{"compound": "Ni5Ag3 intermetallic", "space_group": "Cmmm, No. 65", "method": "r2SCAN meta-GGA", "magnetic moment per atom [μ_B/atom]": 0.37}